Computed values

Calculations on a hexagonal wurtzite Al0.67Sc0.33N(0001) slab between the Ti-terminated (111) surfaces of two TiN electrodes shorted together (8 cation planes thick, ordered alloy with zigzag chains of the rarer cation, rock-salt TiN strained to fit the film, abrupt single-domain model, with Mo in place of the metal of the electrode's first plane at its top interface, polarized away from the top interface, planes counted from the interface that the polarization points away from) with r2SCAN+rVV10 (remark: not checked against measurements; the electrode is strained by up to 5.6%; an electrode reconstructed) yield a mean net Bader charge on the cations of cation layer 7 of 2.22 e and a mean net Bader charge on the cations of cation layer 8 of 1.72 e.
With r2SCAN+rVV10, we obtain for a zero-bias junction of FE Hf0.5Zr0.5O2(001) (Pca2_1) with Ti-terminated TiN(111) on both sides (8 cation planes thick, ordered alloy, rock-salt TiN strained to fit the film, abrupt single-domain model, polarization counted from cubic fluorite, polarized from bottom to top, with one added H atom between cation planes 7 and 8 from the bottom, one per 79 Å², neutral cell, planes counted from the interface that the polarization points away from) (remark: not checked against measurements; the film became distorted at an interface) a mean net Bader charge on the cations of cation layer 7 of 2.54 e and a mean net Bader charge on the cations of cation layer 8 of 1.98 e.